Calculated properties

We ran r2SCAN on a random alloy of CaAl3.6Ga0.4O7 [C2/c] and found that its formation energy per atom is -3.2 eV per atom.
When a disordered solid solution of AgAs0.25In0.75Se2 [R-3m] is calculated with r2SCAN, the formation energy per atom is -0.4 eV per atom.
When orthorhombic Cu2GeTeS2 [Imm2] is calculated with r2SCAN, the formation energy per atom is -0.3 eV per atom.
We ran r2SCAN+rVV10 on monoclinic titanium trisulfide [P21/m] and found that its formation energy per atom is -1.2 eV per atom.
We ran r2SCAN+U on hexagonal Ba3NiRu2O9 [P63/mmc] and found that its formation energy per atom is -2.2 eV per atom.
When a disordered solid solution of Co0.533Fe0.467Ti2S4 [C2/m] is calculated with r2SCAN (remark: One of its two starts of the spins gave no result, and may have been far lower, so its energies are only upper limits), the formation energy per atom is -1.3 eV per atom.
We ran r2SCAN on a disordered solid solution of Ca2Ga1.5Al0.5O5 [Ima2] and found that its formation energy per atom is -2.8 eV per atom.
Measurements on CdSe (P63mc) find a formation enthalpy of -136.4 kJ/mol, or -0.7068 eV/atom. We ran r2SCAN+rVV10 on wurtzite cadmium selenide [P63mc] and found that its formation energy per atom is -0.7 eV per atom.
We ran r2SCAN on a disordered solid solution of V1.5Mo1.5Ge [Pm-3n] and found that its formation energy per atom is -0.3 eV per atom.
When a random alloy of Y0.5Sn0.5MgCu4 [F-43m] is calculated with r2SCAN, the formation energy per atom is -0.2 eV per atom.
When a disordered solid solution of Ti0.881Sn0.119O2 [P42/mnm] is calculated with r2SCAN, the formation energy per atom is -3.1 eV per atom.
We ran r2SCAN on a disordered solid solution of Mg0.767Cd0.233CN2 [R-3m] and found that its formation energy per atom is -0.6 eV per atom.